Calculated properties

La2W3O12 (C2/c), Cd_La, 1 in 4 by DD-r²SCANH -> theoretical gap between filled and empty levels 3.938 eV, net spin moment of the cell 1 μB, largest spin moment on one atom 0.733 μB
BaScAgS2Se (Cmcm), Co_Ag, 1 in 6 by B3LYP -> theoretical gap between filled and empty levels 1.775 eV, net spin moment of the cell 2 μB, largest spin moment on one atom 1.813 μB
BaAu2SnS4 (I222), Cl substituting for S, 1 in 16 by DD-r²SCANH -> theoretical gap between filled and empty levels 1.382 eV, net spin moment of the cell 1 μB, largest spin moment on one atom 0.201 μB
Sb2S3 (P-1), Pb substituting for Sb (site 3 of 4), 1 in 16 by HSE06+D3(BJ) -> theoretical gap between filled and empty levels 0.000 eV